| Crystal | Space group | System | Functional | Remark | Result |
|---|---|---|---|---|---|
| BiReO4 | Cmcm | - | r2SCAN | the magnetic order is undecided | largest atomic moment 0.18 μB; magnetisation 0.00 T; size of the spin polarisation at Fermi level 0.00 %; lead of parallel spins over the best other order 0.0 meV per magnetic atom |
| NaCa2Ta3O10 | P21 | - | r2SCAN | - | net moment 0.00 μB per atom |
| KAu3Ga4 | P4/mmm | - | r2SCAN | - | net moment 0.00 μB per atom |
| LiSr8Co14RuO32 | Pm | - | r2SCAN+U | - | energy of formation -1.78 eV per atom |
| HfW7 | C2/m | (201) facet | r2SCAN | - | surface energy 3.21 J/m² |
| Mg2Pt3O8 | R-3m | - | r2SCAN | - | energy of formation -1.34 eV per atom |
| Cr5Ge3 | Cc | (001) facet | r2SCAN | - | surface energy 1.10 J/m² |
| Ba2Si2Te | I-42d | - | r2SCAN+rVV10 | - | net moment 0.00 μB per atom |
| Li2CoO2 | P-3m1 | (0001) surface | r2SCAN+U+rVV10 | - | ionization potential 3.09 eV |
| Sc4W4C7 | R3m | - | r2SCAN | - | energy of formation -0.46 eV per atom |
| SrSn | Cmcm | (010) facet | r2SCAN | - | surface energy 0.39 J/m² |
| Hf3Zr5N2 | Ibam | (110) facet | r2SCAN | - | work function 3.66 eV |
| CaAl3 | Cmcm | without spin polarization | r2SCAN | - | density 2.28 g/cm³; cohesive energy 3.46 eV/atom; states at Fermi level 0.325 per eV per atom |
| BaInCl | R-3m | - | r2SCAN+rVV10 | - | mean surface energy of the equilibrium shape 0.42 J/m²; share of the equilibrium shape on its main form of face 43 %; flatness of the equilibrium shape 2.16; elongation of the equilibrium shape 1; sphericity of the equilibrium shape 0.84; formation energy of a 5 nm particle -1.616 eV per atom |
| FeGe16Si6O44(PO4) | P1 | - | r2SCAN | - | bulk modulus 41 GPa |
| IrPd2Sb2Te | Pnma | - | r2SCAN | - | energy of formation -0.34 eV per atom |
| CsSc3Zr4N8 | P2/m | - | r2SCAN+rVV10 | - | energy of formation -1.93 eV per atom |
| Rh2In2Sn | P21/m | - | r2SCAN | - | bulk modulus 133 GPa |
| KBe6I13 | R-3 | (3-1-21) facet | r2SCAN+rVV10 | - | surface energy 0.24 J/m² |
| CrAl2C2 | C2 | (40-1) facet | r2SCAN | - | work function 4.64 eV |
| Sr3As2O4F4 | P21/c | - | HSE06 | - | net moment 0.00 μB per atom |
| Cu27Pb2Sn24Sb4 | C2/m | - | r2SCAN | - | energy of formation 0.03 eV per atom |
| PbZr2O6 | P21/c | - | r2SCAN | - | shear modulus 64 GPa; Young's modulus 170 GPa |
| Lu6PtGe2Si8 | Pmm2 | compare: mixture | LDA | - | volume in LDA 17.68 Å³ per atom; formation energy in LDA -0.765 eV per atom |